Rb2K2SeS (Pmn21); HSE12s; longitudinal wave speed c_L in a polycrystal 3.282 km/s; v_t (polycrystal) 1.805 km/s; Θ_D (elastic) 184.0 K
Al7P2As3Sb2 (R3m); HSE06; formation energy -0.51 eV atom⁻¹
2H-YCuO2 (P63/mmc), +0.5% biaxial strain in the (0001) plane; DD-PBE0; theoretical bandgap 4.38 eV; vs observed: unstrained YCuO2 (phase not stated): optical gap = 3.5 eV
ordered Si₀.₅Sn₀.₂₅Ge₀.₂₅ (Cc); PBEsol; lowest optical phonon frequency at Γ (imaginary shown as negative) 68.62 1/cm
Ga₃B₃As₄Sb₂ (P3m1); TM; formation energy 0.17 eV atom⁻¹
YRu₂GaSi (I4mm); MS2; electronic density of states near the Fermi level (within about 0.2 eV) 0.434 states/eV per atom
rubidium silanide (P2₁/m); HISS; conduction-band effective mass 0.68 m_0
Pb₂Sn₂SSe₃ (Pmm2), -0.75% uniaxial strain along [010]; PBEsol; strain-induced change in total energy 0.685 meV atom⁻¹; uniaxial tensile stress (negative in compression) -1.115 GPa